Simulation summary

Task: estimate the optB88-vdW//rev-vdW-DF2 result for the reaction Rh(C2H4)2(Cp)* + H* → Rh(C2H4)2* + CpH* on Rh(111) (remark: the same calculation in rev-vdW-DF2 missed its lab check; only an estimate, as no saddle converged).
Answer: transition-state energy relative to the separately adsorbed reactants 0.87 eV

Q: What does r2SCAN+rVV10//rev-vdW-DF2 give for the reaction CH2CH* + O* → C2H2* + OH* on Mo(111) (remark: the same calculation in rev-vdW-DF2 missed its lab check)?
A: The transition-state energy relative to the separately adsorbed reactants is 1.10 eV.

Task: estimate the optB88-vdW//rev-vdW-DF2 result for the reaction IrCl(CO)3* + Si(CH3)3* → Ir(CO)3* + SiCl(CH3)3* on Ir(111) (remark: the same calculation in rev-vdW-DF2 missed its lab check).
Answer: transition-state energy relative to the separately adsorbed reactants 1.30 eV

Task: estimate the RPBE//rev-vdW-DF2 result for Al(CH3)* + H* -> Al* + CH4* on Al3Sc(111) (Al/Sc termination).
Answer: transition-state energy relative to the separately adsorbed reactants 2.08 eV

Q: What does rev-vdW-DF2 give for the surface reaction TiI4(ads) + AlCl3(ads) → AlCl3I(ads) + TiI3(ads) on Al-terminated Al3Ti(110) (remark: this method missed its lab check; the program warned about an electronic state; only an estimate, as no saddle converged)?
A: The transition-state energy relative to the separately adsorbed reactants is 1.45 eV.

Task: estimate the RPBE//rev-vdW-DF2 result for the reaction Ru(chd)(CO)3* + O* → Ru(chd)(CO)2* + CO2* on Ru(10-11) (chd: 1,3-cyclohexadiene) (remark: only an estimate, as no saddle converged).
Answer: transition-state energy relative to the separately adsorbed reactants 1.64 eV

Q: What does RPBE//rev-vdW-DF2 give for SiH4(a) + I(a) → SiH3(a) + HI(a) on tetragonal MoSi2(112) (Si-terminated)?
A: The transition-state energy relative to the separately adsorbed reactants is 1.29 eV.

Q: What does optB88-vdW//rev-vdW-DF2 give for the reaction TiHI3* + H* → TiI3* + H2* on Al-terminated γ-TiAl(110) (remark: the same calculation in rev-vdW-DF2 missed its lab check; the saddle is only one stage's, and another may be higher; a lower path, on which other bonds change too, may exist; DFT didn't follow the whole path)?
A: The transition-state energy relative to the separately adsorbed reactants is 1.42 eV.

Q: What does rev-vdW-DF2 give for the surface reaction CH3N(C)CHCN(CH)CH3* + O* ⟶ CH3N(C)CHCN(C)CH3* + OH* on the Co(0001) slab (remark: this method missed its lab check)?
A: The transition-state energy relative to the separately adsorbed reactants is 1.03 eV.

Task: estimate the optB88-vdW//rev-vdW-DF2 result for Al(CH3)2_ads + WOCl4_ads → Al(CH3)2Cl_ads + WOCl3_ads over W(110) (remark: the same calculation in rev-vdW-DF2 missed its lab check; the saddle is only one stage's, and another may be higher; the barrier may be too low, as DFT didn't follow the whole path; DFT didn't follow the whole path; the top lies below the separated reactants or products).
Answer: transition-state energy relative to the separately adsorbed reactants -0.14 eV

Q: What does rev-vdW-DF2 give for the reaction N2H4* + Br* → NH2NH* + HBr* on N/Ti-terminated TiN(100) (remark: this method missed its lab check; freeing the products takes more than this barrier; a lower minimum lies just before the saddle; only an estimate, as no saddle converged; a reactant or product has no intact minimum)?
A: The transition-state energy relative to the separately adsorbed reactants is 1.51 eV.

Q: What does optB88-vdW//rev-vdW-DF2 give for the NH3* + Cl* -> NH2* + HCl* step on the Si-terminated NbSi2(10-12) slab (remark: the same calculation in rev-vdW-DF2 missed its lab check)?
A: The transition-state energy relative to the separately adsorbed reactants is 1.33 eV.

Q: What does r2SCAN+rVV10//rev-vdW-DF2 give for the reaction Cu(iPr-amd)* + O* → Cu* + CH3CH(CH3)NC(CH3)(O)NCH(CH3)CH3* on Cu(111) (iPr-amd: N,N'-diisopropylacetamidinate) (remark: the same calculation in rev-vdW-DF2 missed its lab check)?
A: The transition-state energy relative to the separately adsorbed reactants is 1.72 eV.

Task: estimate the RPBE//rev-vdW-DF2 result for the reaction Al(CH3)* + H* → Al* + CH4* on Al-terminated Al3Ta(110) (remark: a lower minimum lies just before the saddle).
Answer: transition-state energy relative to the separately adsorbed reactants 1.41 eV

Task: estimate the rev-vdW-DF2 result for the MoO2Br2* + H* -> MoO2Br* + HBr* step on the Si-terminated Mo3Si(110) slab (remark: this method missed its lab check; only an estimate, as no saddle converged).
Answer: transition-state energy relative to the separately adsorbed reactants 1.64 eV

Task: estimate the optB88-vdW//rev-vdW-DF2 result for the reaction ScCp2Cl* + H* → ScCpCl* + CpH* on Sc/Si-terminated ScSi(010) (axes c < a < b) (remark: the same calculation in rev-vdW-DF2 missed its lab check; the saddle is only one stage's, and another may be higher; DFT didn't follow the whole path).
Answer: transition-state energy relative to the separately adsorbed reactants 1.36 eV

Task: estimate the RPBE//rev-vdW-DF2 result for the formation of HCl* and H* from H2* and Cl* on the Si-terminated PtSi (011) facet in the b < a < c cell setting.
Answer: transition-state energy relative to the separately adsorbed reactants 1.23 eV

Q: What does rev-vdW-DF2 give for the surface reaction H2O* + Cl* ⟶ HCl* + OH* on the Al/Co-terminated CoAl(110) slab (remark: this method missed its lab check)?
A: The transition-state energy relative to the separately adsorbed reactants is 1.02 eV.

Q: What does r2SCAN+rVV10//rev-vdW-DF2 give for the reaction NH2* + O* → NH* + OH* on Ni(111) (remark: the same calculation in rev-vdW-DF2 missed its lab check)?
A: The transition-state energy relative to the separately adsorbed reactants is 0.85 eV.

Task: estimate the rev-vdW-DF2 result for the reaction HfCl4* + Si* → HfCl3* + SiCl* on Si-terminated HfSi(210) (axes b < c < a) (remark: this method missed its lab check; the barrier may be too low, as DFT didn't follow the whole path).
Answer: transition-state energy relative to the separately adsorbed reactants 1.48 eV

Q: What does r2SCAN+rVV10//rev-vdW-DF2 give for the reaction Al(CH3)3Cl* + RuCl3* → Al(CH3)2Cl* + Ru(CH3)Cl3* on Al-terminated RuAl(100) (remark: the same calculation in rev-vdW-DF2 missed its lab check; an adsorbate has partly split; a bond is so stretched that an adsorbate may be little more than its pieces; close to its periodic image, so may depend on the cell's size; the barrier may be far too high, as the path may not begin at the reactant's lowest pose; only an estimate, as no saddle converged)?
A: The transition-state energy relative to the separately adsorbed reactants is 0.95 eV.